Sr6RhGa2 [P31m, No. 157], neutral strontium monovacancy (V_Sr) (11-fold site), 27-atom cell, chemical potentials of the pure elements by SevenNet-0 (machine-learned potential) → defect formation enthalpy ΔHf 0.51 eV
As3Se2 [R-3m], neutral Se vacancy, 35-atom cell, As-rich by PET-OMat-S (machine-learned potential) (remark: doubtful: it includes the strain energy of another functional's geometry) → defect formation enthalpy ΔHf 0.02 eV
Ta2Mo [I4/mmm, No. 139], neutral tantalum antisite on the molybdenum site (Ta_Mo), 27-atom supercell, Ta-rich conditions by rev-vdW-DF2 (remark: doubtful: it includes the strain energy of another functional's geometry) → defect formation enthalpy ΔHf 0.18 eV
kesterite-type CZTS, neutral tin monovacancy (V_Sn), 32-atom cell, chemical potentials of the pure elements by DFT (LDA) (remark: doubtful: it includes the strain energy of another functional's geometry) → defect formation enthalpy ΔHf 3.69 eV
Mg4STe3 [Pmm2], neutral S vacancy, 32-atom cell, from the pure elements by hybrid DFT (HSE06) (remark: doubtful: it includes the strain energy of another functional's geometry) → defect formation enthalpy ΔHf 4.49 eV
Ga3Al3NAs5 [Pm, No. 6], neutral aluminum monovacancy (V_Al) (next to 2 N), 24-atom cell, chemical potentials of the pure elements by optB88-vdW (remark: doubtful: it includes the strain energy of another functional's geometry) → defect formation enthalpy ΔHf 3.00 eV
Ga2Al5P4As3 [R3m], neutral Al-on-As antisite (site 1 of 3), 42-atom cell, from the pure elements by MACE-MPA-0 (machine-learned potential) → defect formation enthalpy ΔHf 2.40 eV
kapellasite (H6Cu3ZnO6Cl2), neutral hydrogen monovacancy (V_H), 36-atom cell, chemical potentials of the pure elements by DFT (r2SCAN) → defect formation enthalpy ΔHf 2.27 eV
Ga3N2P [R3, No. 146], neutral nitrogen monovacancy (V_N) (site 2 of 2), 24-atom cell, chemical potentials of the pure elements by DFT (PBEsol) → defect formation enthalpy ΔHf 1.92 eV
ZrTi3N2 [Amm2, No. 38], neutral titanium antisite on the zirconium site (Ti_Zr), 24-atom cell, chemical potentials of the pure elements by hybrid DFT (HSE06) (remark: doubtful: it includes the strain energy of another functional's geometry) → defect formation enthalpy ΔHf -0.04 eV
Ti3Ir2Pd [P4/mmm, No. 123], neutral iridium monovacancy (V_Ir), 24-atom cell, chemical potentials of the pure elements by SOGGA11 → defect formation enthalpy ΔHf 2.15 eV
In5AlAs4Sb2 [P1, No. 1], neutral arsenic monovacancy (V_As) (site 1 of 4), 24-atom cell, chemical potentials of the pure elements by DFT (LDA) (remark: doubtful: it includes the strain energy of another functional's geometry) → defect formation enthalpy ΔHf 2.31 eV
W2GaSi3 [P4mm, No. 99], neutral tungsten antisite on the gallium site (W_Ga), 24-atom cell, chemical potentials of the pure elements by DFT (PBEsol) → defect formation enthalpy ΔHf 1.63 eV
HfSnSe2Te2 [P-3m1, No. 164], neutral tellurium antisite on the tin site (Te_Sn), 24-atom cell, chemical potentials of the pure elements by HSE06+D3(BJ) (remark: doubtful: it includes the strain energy of another functional's geometry) → defect formation enthalpy ΔHf 1.45 eV
LiSnAs [R-3m, No. 166], neutral tin monovacancy (V_Sn), 24-atom cell, chemical potentials of the pure elements by hybrid DFT (HSE06) (remark: doubtful: it includes the strain energy of another functional's geometry) → defect formation enthalpy ΔHf 1.35 eV
HfRhP [P31m, No. 157], neutral rhodium antisite on the phosphorus site (Rh_P) (next to 3 Hf and 6 Rh), 27-atom cell, chemical potentials of the pure elements by PET-MAD-S 1.6 (machine-learned potential) → defect formation enthalpy ΔHf 1.68 eV
BaMg2AgGa [I4mm, No. 107], neutral silver antisite on the gallium site (Ag_Ga), 25-atom cell, chemical potentials of the pure elements by PET-OMat-S (machine-learned potential) (remark: doubtful: it relaxed to a cell whose proportions differ from the given one's by over 8%) → defect formation enthalpy ΔHf 0.01 eV
LaNiSb2 [P4/nmm], neutral Sb interstitial, 32-atom cell, from the pure elements by hybrid DFT (HSE06) (remark: doubtful: it includes the strain energy of another functional's geometry) → defect formation enthalpy ΔHf 2.21 eV
Mg2MnNi3 [P6_3/mmc, No. 194], neutral manganese antisite on the nickel site (Mn_Ni), 36-atom cell, chemical potentials of the pure elements by DFT (PBEsol) (remark: doubtful) → defect formation enthalpy ΔHf 0.58 eV
V6Mo5Ir [Immm, No. 71], neutral iridium antisite on the molybdenum site (Ir_Mo) (site 2 of 3), 24-atom cell, chemical potentials of the pure elements by hybrid DFT (HSE06) (remark: doubtful: it includes the strain energy of another functional's geometry) → defect formation enthalpy ΔHf -1.46 eV
Hf2Zr5C7 [R-3m, No. 166], neutral zirconium monovacancy (V_Zr) (site 3 of 3), 42-atom cell, chemical potentials of the pure elements by hybrid DFT (HSE06) (remark: doubtful: it includes the strain energy of another functional's geometry) → defect formation enthalpy ΔHf 10.90 eV
Y4AsSe3 [Pm-3m, No. 221], neutral interstitial arsenic (As_i), 32-atom cell, chemical potentials of the pure elements by PET-OMat-S (machine-learned potential) → defect formation enthalpy ΔHf 2.70 eV
Ba2CaPt7B2 [C2/m], neutral Pt interstitial, 36-atom cell, from the pure elements by BEEF-vdW (remark: doubtful: it includes the strain energy of another functional's geometry) → defect formation enthalpy ΔHf 4.24 eV
In3GaSe3S, neutral selenium antisite on the sulfur site (Se_S) in a sheet, 32-atom cell, chemical potentials of the pure elements by hybrid DFT (HSE06) → defect formation enthalpy ΔHf 0.01 eV